We ran hybrid DFT (HSE06) on Pb on the Nb site in Nb₃Al₂C (P4₁32) (1 in 24) (remark: doubtful: it includes the strain energy of another functional's geometry) and found that its substitution energy is 5.04 eV. We ran mBEEF on Au on the Cu site in La₂Cu₂Ga (C2/m) (1 in 14) (remark: doubtful: it includes the strain energy of another functional's geometry) and found that its substitution energy is -1.16 eV. When Pb on the P site in ZrP₂S₆ (P4₂/m) (1 in 8) is calculated with SevenNet-0 (machine-learned potential), the substitution energy is 1.43 eV. When Cl on the O site (site 2 of 3) in BaNbP₂O₈ (C2/m) (1 in 24) is calculated with MACE-MPA-0 (machine-learned potential), the substitution energy is 3.05 eV. When Al substituting for Ni in CaNi4Ga8 (C2/m) (1 in 8) is calculated with MACE-MPA-0 (machine-learned potential), the substitution energy is 1.01 eV. We ran hybrid DFT (HSE06) on Mo on the Ta site in TiTaW (P3m1) (1 in 9) and found that its substitution energy is -0.20 eV. We ran DFT (r2SCAN) on Zn substituting for Cu in RuCu2Al6 (P-3m1) (1 in 8) and found that its substitution energy is 0.31 eV. When F on the S site in TiS (P6₃/mmc) (1 in 18) is calculated with PET-MAD-S 1.6 (machine-learned potential), the substitution energy is -0.48 eV. We ran DFT (PBEsol) on B on the Ge site (site 2 of 4) in SnGe₅ (C222₁) (1 in 20) (remark: doubtful: it relaxed to a cell whose proportions differ from the given one's by over 8%) and found that its substitution energy is 0.89 eV. When Ga on the B site (site 1 of 2) in SnB₄O₇ (Pmn2₁) (1 in 16) is calculated with WC (remark: doubtful: it includes the strain energy of another functional's geometry), the substitution energy is 3.10 eV. When Sb on the Hf site in B1 HfC (1 in 16) is calculated with DFT (LDA) (remark: doubtful: it includes the strain energy of another functional's geometry), the substitution energy is 6.75 eV. We ran PET-OMat-S (machine-learned potential) on Zn on the Co site in ZrCo₂BSi (I4mm) (1 in 10) and found that its substitution energy is 1.58 eV. We ran hybrid DFT (HSE06) on Si substituting for Ir in BaIr2 (P4332) (1 in 16) and found that its substitution energy is -1.10 eV. When Sc substituting for Zr in Zr3O (P6322) (1 in 18) is calculated with r2SCAN+SOC (remark: doubtful: it includes the strain energy of another functional's geometry), the substitution energy is -0.14 eV. When a substitutional Zn atom in hcp Au (1 in 36) is calculated with MACE-MPA-0 (machine-learned potential), the substitution energy is -0.49 eV. When Sc on the Sr site in Sr₃Al₃Ge₂SbO₁₄ (P321) (1 in 6) is calculated with hybrid DFT (HSE06) (remark: doubtful: it includes the strain energy of another functional's geometry), the substitution energy is 1.78 eV. We ran DFT (r2SCAN) on Fe substituting for Al (next to 6 Al and 8 Ru) in Ru2Al3 (I4/mmm) (1 in 15) and found that its substitution energy is 1.49 eV. When Pt substituting for Co (next to 4 Co, 4 Ru and 4 Ta) in Ta2Ru3Co3 (P4mm) (1 in 12) is calculated with MACE-MPA-0 (machine-learned potential), the substitution energy is -1.00 eV. We ran r2SCAN+SOC on Re substituting for Ti in rock-salt TiC (Fm-3m) (1 in 16) (remark: doubtful) and found that its substitution energy is 2.37 eV. We ran DFT (r2SCAN) on Se on the Te site (5-fold site) in CsRbTe₃ (Cc) (1 in 18) (remark: doubtful: it includes the strain energy of another functional's geometry) and found that its substitution energy is 0.10 eV. We ran vdW-DF2 on La on the Ba site in Ba₂CuO₃ (Immm) (1 in 10) (remark: doubtful: it includes the strain energy of another functional's geometry) and found that its substitution energy is -1.78 eV. We ran hybrid DFT (HSE06) on C substituting for N (site 1 of 2) in Sc2Hf3NbN6 (C2/m) (1 in 18) and found that its substitution energy is 1.44 eV. When Ti on the Zr site in ZrTa₃Nb₄ (P4/mmm) (1 in 4) is calculated with DFT (r2SCAN), the substitution energy is -0.22 eV. When Cd on the Pt site (10-fold site) in Pt₂Ge (P31m) (1 in 18) is calculated with hybrid DFT (HSE06), the substitution energy is 1.47 eV. When Cl on the Te site (site 1 of 4) in Cd₅Hg₃Se₄Te₄ (Pm) (1 in 8) is calculated with r2SCAN+rVV10 (remark: doubtful), the substitution energy is -0.16 eV. We ran DFT (LDA) on Ga on the Sn site in Zn₂Sn₂PSb₃ (C2) (1 in 8) (remark: doubtful: it includes the strain energy of another functional's geometry) and found that its substitution energy is -0.20 eV. We ran BEEF-vdW on Cl on the O site in Ba₂HfFeO₆ (Fm3̄m) (1 in 18) (remark: doubtful: it includes the strain energy of another functional's geometry) and found that its substitution energy is 0.88 eV. We ran PET-OMat-S (machine-learned potential) on Nb on the Hf site (site 1 of 3) in HfTaC₂ (P3m1) (1 in 9) and found that its substitution energy is 1.03 eV. We ran MACE-MPA-0 (machine-learned potential) on Sr on the Rb site in RbTe (Pbam) (1 in 16) and found that its substitution energy is -0.98 eV. We ran mBEEF on Ru on the vanadium site in A15 V₃Pd (Pm3̄n) (1 in 24) (remark: doubtful: it includes the strain energy of another functional's geometry) and found that its substitution energy is -0.36 eV. We ran PET-MAD-S 1.6 (machine-learned potential) on Bi on the Ti site in Ti₂GaN MAX phase (1 in 16) and found that its substitution energy is 5.38 eV. We ran DFT (r2SCAN) on In on the Zn site in Sr₃CoZnO₆ (R3̄c) (1 in 4) and found that its substitution energy is -1.30 eV.